Crystal & Symmetry & Case & Theory & Remark & Result \\
\hline
ordered PbS$_{0.25}$Se$_{0.25}$Te$_{0.5}$ & R3m, No. 160 & - & DFT-LDA & - & effective mass of electrons 0.57 m0 \\
Al$_2$CuSbSe$_2$ & I-4m2 & - & PET-OMAD-S (machine-learned potential) & without LO-TO splitting & highest phonon wavenumber at q = 0 (without LO–TO splitting) 361 cm^-1 \\
In2SbBi & I-42d & - & GAM & - & volume per atom 41 Å^3/atom \\
BMg$_3$N$_3$ & P4/mmm & +3% biaxial strain in the (001) plane & DFT (PBEsol) & - & strain energy per atom 14.91 meV atom⁻¹; average in-plane normal stress (+ tensile, − compressive) 7.034 GPa \\
GaInO$_4$Zn & R3m & -1% uniaxial strain along [0001] & r2SCAN+D4 & - & volume per atom 12 Å^3/atom \\
Nb & Fddd & at 6 GPa & DFT (r2SCAN) & - & N(E) within ~0.2 eV of E$_F$ 1.034 states/eV per atom; ⟨v$_F$⟩ 5.946 10⁵ m/s \\
SnGe2Si5 & P-42m & +2% uniaxial strain along [001], other dimensions held & DFT (PBEsol) & - & strain energy per atom 3.459 meV atom⁻¹; uniaxial stress (tension positive) 2.546 GPa \\
CNRuTi & I-4m2 & - & hybrid DFT (HSE06) & - & N(E) within ~0.2 eV of E$_F$ 0.350 states/eV per atom \\
F$_6$PdRu & R-3 & -0.5% biaxial strain in the (0001) plane & DFT (PBEsol) & doubtful: two programs disagree under PBEsol & N(E) within ~0.2 eV of E$_F$ 0.751 states/eV per atom \\
F$_6$ScTl & R-3 & - & DFT (r2SCAN) & doubtful: it relaxed to a cell whose proportions differ from the given one's by over 8%; without LO-TO splitting & highest phonon wavenumber at q = 0 (without LO–TO splitting) 581 cm^-1 \\
MgPd$_5$ & Cmmm & at 1.5 GPa & DFT (r2SCAN) & - & volume per atom 15 Å^3/atom \\
MgTe & P42/mnm & at 4 GPa & DFT (r2SCAN) & without LO-TO splitting & highest phonon wavenumber at q = 0 (without LO–TO splitting) 184 cm^-1 \\
SeOF2 & Pca21 & - & HSE06+D3(BJ) & - & calculated direct band gap 5.686 eV \\
SrInAlTe4 & P4/nbm & - & PET-MAD-S 1.6 (machine-learned potential) & - & min. optical phonon freq. at Γ (imag. as negative) 46.59 cm^-1; mean κ$_{lat}$ (T = 300 K) 1.495 W/(m·K); κ$_L$ perpendicular to c at 300 K 1.171 W/(m·K); c-axis lattice thermal conductivity at 300 K 2.142 W/(m·K); mean phonon thermal conductivity κ$_{ph}$ at 300 K, excluding phonon-isotope scattering 1.508 W/(m·K) \\
Ca$_2$Se$_3$Sr & P-3m1 & - & hybrid DFT (HSE06) & - & effective mass of electrons 0.38 m0 \\
ScGaAl2N4 & Cmmm & - & WC & - & m$_h$* (harmonic average over directions) 0.597 m0 \\
AuBiCsRb & Ama2 & - & DFT (PBEsol) & doubtful & ⟨ε$_∞$⟩ 8.435; zero-frequency electronic refractive index (directional average) 2.904 \\
TaCu & Pnma & - & rev-vdW-DF2 & - & N(E) within ~0.2 eV of E$_F$ 0.828 states/eV per atom \\
Cr$_4$La$_4$SSe & C2/m & - & DFT (PBEsol) & not the ground state; doubtful & K$_0$ 85 GPa \\
SrPdRhGe$_2$ & I$\bar{4}$m2, #119 & constrained to the CaPdRhGe$_2$ lattice & hybrid DFT (HSE06) & - & N(E) within ~0.2 eV of E$_F$ 0.510 states/eV per atom \\
CuF$_6$Ge & P-1 & -1.5% biaxial strain in the (001) plane & sX-LDA & - & net spin moment 0.1 μB per atom \\
HfN$_3$TiV & P3m1 & +1.6% biaxial strain in the (0001) plane & PET-OMat-S (machine-learned potential) & - & min. optical phonon freq. at Γ (imag. as negative) 117.7 cm^-1 \\
K$_2$O$_6$RuZr & Fm-3m & - & TM & - & volume per atom 13 Å^3/atom \\
InSe$_2$V & P-6m2 & +1.5% shear strain between [0001] and [1-100] & DFT (r2SCAN) & - & N(E) within ~0.2 eV of E$_F$ 0.553 states/eV per atom; ⟨v$_F$⟩ 3.573 10⁵ m/s; strain energy per atom 0.201 meV atom⁻¹; shear stress 0.193 GPa \\